We ran rev-vdW-DF2 on r²SCAN+rVV10 geometries on one NO molecule in a-SiCN:H with 21 at.% H (modeled as Si46N32C26H28) (deepest energy well in a single cell, centered 2.16 Å from the closest atom of the undisturbed matrix, with a closest contact of 2.21 Å between O and H) (remark: not checked against measurements; the glass is a bond-switching model; the search can miss sites where the gas takes an electron or reacts; for the intact gas, which may also react with the glass) and found that its solution energy (relative to the free gas, negative if bound) is -0.08 eV.
When C substituting for Si at the (101) twin boundary in C54 TiSi2 (1.24 solute atoms per nm², with a the shortest axis and c the longest) is calculated with r²SCAN + Landauer transport (remark: this method missed its lab check on pure metals' clean boundaries; may not be converged), the segregation-induced change in GB specific resistance is 0.028 fΩ m², the area-normalized resistance is 1.01 fΩ m², the mean reflection coefficient for electrons is 39.4 % and the area-normalised Landauer conductance, G/A is 0.3900 ×10¹⁵ S/m².
We ran rev-vdW-DF2 on the saddle point for N migration into the Ni/Si-terminated (111) surface of NiSi (axes b < a < c, the most weakly bound atom of an adsorbed layer of 5.2 N atoms/nm² (4 per cell), with the others left on the surface, between its most stable site on the surface and that up to 2.15 Å deep) (remark: the layer reconstructs the surface, and other reconstructions may be lower) and found that its perpendicular height of nitrogen measured from the outermost atoms of the clean surface is -0.70 angstrom, its shortest d(N–Si) is 1.70 angstrom, its shortest d(N–Ni) is 1.91 angstrom, its distance from N to its nearest N neighbor in the adlayer is 2.80 angstrom and its net charge on nitrogen (Bader partitioning) is -1.87 e.
We ran DFT (r2SCAN) on an O atom (bonded to 1 In, 1 Ga and 2 Zn; 2.67 Å from the defect) at an O vacancy (charge 0; the missing O was bonded to 1 Ga and 3 Zn; nearest metals Zn at 1.4 Å, Ga at 1.6 Å, Zn at 2.0 Å, Zn at 2.0 Å and Ga at 3.1 Å) in amorphous In-Ga-Zn-O (In:Ga:Zn = 1:3:2) (remark: not checked against measurements; a learned potential made the glass; with the core hole its sign may differ) and found that its initial-state chemical shift of the O 1s binding energy from its mean in the defect-free film is 0.01 eV and its initial-state O 1s core-level shift (CLS) from the same atom's binding energy in the pristine structure is 0.15 eV.
When the reaction 2 Ni(Me-amd)2(g) + SiH4(g) → Ni2Si(s) + 4 CH3CHNCH3(g) + 4 HCN(g) + 4 H2(g) (Me-amd: N,N'-dimethylacetamidinate) is calculated with r²SCAN+rVV10//rev-vdW-DF2 (remark: this method missed its lab check, putting depositions too far uphill), the electronic energy of reaction is 4.79 eV, the reaction Gibbs energy at 200 °C with all gaseous species at partial pressures of 1 bar is -2.39 eV, the reaction Gibbs energy at 300 °C with all gaseous species at partial pressures of 1 bar is -3.68 eV and the reaction Gibbs energy at 400 °C with all gaseous species at partial pressures of 1 bar is -4.96 eV.
We ran optB88-vdW//r²SCAN+rVV10 on the reaction MoCl5 → MoCl4* + Cl* at a full inhibitor layer of (dimethylamino)trimethylsilane (bound by SiMe3(NMe2) + H* → SiC3H9* + C2H7N; 3.4 per nm²) on amorphous TiO2 surface bearing 4.1 OH groups per nm² (1.46 nm² supercell) (remark: not checked against measurements; from a constrained structure, not a true saddle; one patch of a glass that a learned potential made; the top may be a constrained point on the way into the layer) and found that its ETS − E(separated reactants) is -0.08 eV and its shift of the transition-state energy by the inhibitor, inhibited less uninhibited surface, each at its best site is 1.22 eV.
We ran r²SCAN+rVV10 on one Ni atom on free-standing pristine monolayer 1H-WS2 (where it lands, in a periodic sheet of 81 atoms) and found that its E_HOMO vs. vacuum level on the side with the atom is -5.57 eV and its bottom empty electronic level, measured from the vacuum level on the side where the atom sits is -3.83 eV.
We ran r²SCAN+rVV10 on Lu-doped, O-deficient tetragonal ZrO2 (P42/nmc) with Lu on 12.5% of cation sites and compensating vacancies on 3.12% of O sites (stress-free, Zr28Lu4O62 SQS supercell, one configuration) (remark: this method missed its lab check) and found that its energy difference from the polar Pca2_1 phase, E − E(Pca2_1) is -33.2 meV per formula unit.
When an O atom (bonded to 4 Hf at 2.08 to 2.49 Å; 3.6 Å from the defect's centre; 4.1 Å into the amorphous HfO2 from the electrode's outer plane) at interstitial N (2.1 Å into the amorphous HfO2 from the electrode's outer plane) in a stack of a-HfO2/a-SiO2 between TiN(001) electrodes with 1.7 extra O atoms per nm² is calculated with PBEsol ΔSCF on r²SCAN geometries (remark: atoms' shifts narrowly missed their lab check; one small model of the interface; includes a wider rearrangement of the stack; the shift's zero is unsure by a few tenths of an eV), the ΔBE(O 1s) vs. the defect-free a-HfO2 average at 3–5.5 Å from the metal is -0.42 eV, the O 1s ΔBE, initial-state part (ref. mean line 3–5.5 Å from the metal in defect-free a-HfO2) is -0.35 eV and the screening part of the O 1s XPS chemical shift, measured from the mean line position 3–5.5 Å away from the metal in amorphous HfO2 with the defect absent is -0.07 eV.
We ran DFT (r2SCAN) on a Zn atom (bonded to 4 O; 3.53 Å from the defect) at an O vacancy (charge 0; the missing O was bonded to 1 Ga and 2 Zn; nearest metals Ga at 1.6 Å, Zn at 1.7 Å, Zn at 1.8 Å, In at 3.0 Å and Ga at 3.4 Å) in amorphous In-Ga-Zn oxide (In:Ga:Zn = 5:1:3) (remark: such values missed their lab check; a learned potential made the glass) and found that its ⁶⁷Zn C_Q is 40.6 MHz and its asymmetry parameter η of the electric field gradient tensor is 0.42.
When a Zn atom (bonded to 5 O at 2.00 to 2.17 Å) in amorphous In-Ga-Zn-O (In:Ga:Zn = 4:2:3) (defect-free, melt-quenched sample 3) is calculated with r²SCAN with semicore states (remark: such values missed their lab check; a learned potential made the glass), the ⁶⁷Zn C_Q is 14.3 MHz.
When the reaction Ru(C2H5)Cp(CO)2(g) + 7 (CH3)2NNH2(g) → Ru(s) + 7 CH3NCH2(g) + 7 HCN(g) + 2 CO(g) + 12 H2(g) is calculated with rev-vdW-DF2 (remark: this method missed its lab check, putting depositions too far uphill), the electronic energy of reaction is 14.78 eV, the reaction Gibbs energy at 200 °C with all gaseous species at partial pressures of 1 bar is -2.59 eV, the reaction Gibbs energy at 300 °C with all gaseous species at partial pressures of 1 bar is -5.46 eV and the reaction Gibbs energy at 400 °C with all gaseous species at partial pressures of 1 bar is -8.37 eV.
We ran r²SCAN-D4//ωB97X-D3(BJ) on the gas-phase EI fragmentation pathway CF3CH2OCF2CHF2 + e⁻ → [CHF2CF2OCH2]⁺ + CF3 + 2e⁻ (parent molecule: 1,1,2,2-tetrafluoroethyl 2,2,2-trifluoroethyl ether) and found that its thermochemical reaction threshold ΔE(0 K) is 11.69 eV.
We ran r²SCAN+rVV10 on the reaction [C2H5S]* + MoO2Cl2 → Cl* + [C2H5S]MoO2Cl at a full inhibitor layer of ethanethiol (bound by EtSH + OH* → C2H5S* + H2O; 4.5 per nm²), less one molecule per cell, on amorphous Al2O3 surface bearing 7.2 OH groups per nm² (1.11 nm² supercell) (remark: one patch of a glass that a learned potential made; the slab has a lower form) and found that its partial charge of the reacting Al atom at the transition state from Bader analysis is 2.56 e, its partial charge of the reacting S atom at the transition state from Bader analysis is -0.50 e, its partial charge of the reacting Mo atom at the transition state from Bader analysis is 2.39 e and its partial charge of the reacting Cl atom at the transition state from Bader analysis is -0.76 e.
When the intermediate in the aqueous cleavage of the Si-Si bond of SiH2-SiH2 in the ring SiH2(SiH2)3 (a cluster model of amorphous silicon) by water (3 further explicit waters, in pure water, direct path with no adduct; at this point: with the bond broken and a new group on the center) is calculated with ωB97M-V/SMD//B3LYP-D4, the charge of the central Si in Knizia's intrinsic atomic orbital scheme is 0.84 e, the net atomic charge of the leaving Si from IAO population analysis is -0.33 e and the Wiberg bond order of the new Si–O bond is 0.71.
We ran r²SCAN-D4/SMD//B3LYP-D4 with no outer waters on the binding of F⁻ to [RuF5(H2O)]⁻ in water to give [RuF6]²⁻ and H2O (remark: the same calculation in ωB97M-V/SMD missed its lab check; the method's mean absolute error on like measurements is 8.8 log units) and found that its log10 of the stability constant at 25 °C is 14.3.